Calculated properties

At the HSE06 hybrid DFT level, triclinic BCo₇Cs₁₆Li₁₆O₃₂ in P1, #1 shows a volume of 16.6 Å³ per atom.
At the HSE06 hybrid DFT level, trigonal O₁₇Sr₁₂Tl₁₀ in P-3m1, #164 shows a calculated least direct gap of 2.87 eV, a calculated band gap with spin-orbit coupling of 2.76 eV, a density of 7.16 g/cm³ and an energy above competing phases of -1 meV/atom.
According to r2SCAN meta-GGA, orthorhombic AuCNb₂ in Cmcm, #63 has a formation energy of -0.51 eV per atom.
At the r2SCAN+rVV10 level, the (013) surface of chalcostibite CuSbS2 in Pnma shows a surface energy of 0.45 J/m².
According to a search for surface states (r2SCAN+rVV10), Ag2BeSiSe2S2 in P1 (remark: may differ on a face or cut of like energy; a learned potential puts a cut that couldn't be used 0.12 J/m² lower) has a calculated reach of empty surface states into the gap of 0.00 eV, a calculated reach of filled surface states into the gap of 0.11 eV and a calculated part of the gap that surface states fill of 0.11 eV.
At the r2SCAN meta-GGA level, triclinic Ga₃InSe₅ in P1, #1 shows a formation energy of -0.67 eV per atom.
According to r2SCAN meta-GGA, the (001) surface of VRe4B3 in I4/mcm has a surface energy of 3.22 J/m².
According to r2SCAN meta-GGA, tetragonal NbRh₄Te in I4/mmm, #139 has a density of 9.71 g/cm³, an energy above competing phases of -37 meV/atom, a cohesive energy of 5.63 eV/atom and a states at Fermi level of 0.54 per eV per atom.
According to r2SCAN+rVV10, tetragonal Ba₂CuHfO₃P in P4/nmm, #129 has a density of 7.31 g/cm³, an energy above competing phases of 121 meV/atom and a cohesive energy of 5.96 eV/atom.
According to r2SCAN meta-GGA, monoclinic Bi₆OSe₂Sn₉ in Cm, #8 has a density of 7.35 g/cm³, an energy above competing phases of 150 meV/atom, a cohesive energy of 2.94 eV/atom and a states at Fermi level of 0.15 per eV per atom.
At the r2SCAN meta-GGA level, orthorhombic InLa₂Ni₂ in Cmmm, #65 shows a volume of 23.1 Å³ per atom.
At the r2SCAN meta-GGA level, a hexagonal HfNPbTi(0001) slab in P-6m2, #187 (remark: on the Hf side of (0001), with the saddle 0.69 eV below the gas) shows a barrier to splitting gaseous H2O in r2SCAN of 0.00 eV.
At the r2SCAN meta-GGA level, the (101) surface of CsNbTeO6 in Imma (remark: may be polar) shows a surface energy of 1.07 J/m².
According to r2SCAN+rVV10, rhombohedral S₇Sc₆ in R-3, #148 has a volume of 19.0 Å³ per atom.
According to HSE06 hybrid DFT, orthorhombic O₅RbTaTi in Pnma, #62 has a magnetic moment of 0.00 μB per atom.
At the HSE06 hybrid DFT level, HoTaO4 in C2/c shows a volume of 12.1 Å³ per atom.
At the r2SCAN+rVV10 level, tetragonal Ir₅Na₂Si₅Th₂ in P4/nmm, #129 shows a volume of 19.0 Å³ per atom.
At the the study of a molecule's splitting in DFT (r2SCAN, on a path from the gas that only a learned potential relaxed) level, the (001) surface of Ca4TeO7 in P21 (remark: on (001)) shows a barrier to splitting gaseous H2 in r2SCAN of 0 eV.
According to r2SCAN meta-GGA, N-Nb2O5 in C2/m has a density of 4.46 g/cm³, an energy above competing phases of -71 meV/atom and a cohesive energy of 6.73 eV/atom. As measured, Nb2O5 (phase not stated) has a density of 4.47 g/cm³ and a cohesive energy of 6.85 eV per atom (atomization enthalpy at 298 K, from measured heats, thermochemical cycle).
At the r2SCAN meta-GGA level, HfPt5Zn in P4/mmm shows a bulk modulus of 198 GPa.
According to r2SCAN meta-GGA, tetragonal Cd₂O₄Pd in P4₁22, #91 has a density of 7.09 g/cm³, an energy above competing phases of 32 meV/atom and a cohesive energy of 3.47 eV/atom.
At the r2SCAN meta-GGA level, tetragonal O₄RhTa in I4₁md, #109 shows a density of 8.58 g/cm³, an energy above competing phases of 12 meV/atom and a cohesive energy of 6.28 eV/atom.
At the r2SCAN+rVV10 level, a monoclinic Sb₂Se₃(0 1 0) slab in P2₁/c, #14 shows a surface energy of 0.20 J/m².
According to r2SCAN meta-GGA, YMg3N3 in P-31m has a bulk modulus of 122 GPa.